| Formula | Symmetry | Method | Remark | Result |
|---|---|---|---|---|
| FeRuRh4 | Pmmm | r²SCAN | - | resistivity times mean free path along worst axis 12.8 ×10⁻¹⁶ Ω m² |
| V6PtGe | Pm-3 | r²SCAN | - | mean interband ε2 from 800 to 2500 nm 54 |
| HfAu4In | C2/m | r²SCAN | metallic, and in good metals electrons carry most of the heat | bulk over shear modulus 3.26; longitudinal sound speed 3.42 km/s; transverse sound speed 1.60 km/s; mean sound speed 1.80 km/s; Debye temperature 201 K; minimum lattice thermal conductivity 0.52 W/(m K) |
| C24H12Cl4O8S8 | C2/m | r²SCAN+rVV10 shifted to the HSE06 gap | - | refractive index at long wavelengths 2.36; electronic permittivity 5.57; refractive index at 589 nm 2.39; birefringence at long wavelengths 0.410; birefringence at 589 nm 1.898; onset of direct absorption at 1 per μm 0.87 eV |
| Fr5PuO6 | C2/m | r²SCAN+rVV10 | - | volume 24 Å³/atom |
| tricesium hexafluoroaluminate | R-3 | HSE06 | - | calculated band gap 8.6 eV |
| Na2Se2O7 | P-1 | r²SCAN shifted to the HSE06 gap | - | refractive index at 589 nm (at 19° from a) 1.68; refractive index at 589 nm (at 28° from b) 1.69; refractive index at 589 nm (nearly perpendicular to the ab plane) 1.70 |
| C12H12Cl4Cu2N6 | C2/c | HSE06 | - | calculated least direct gap 2.88 eV |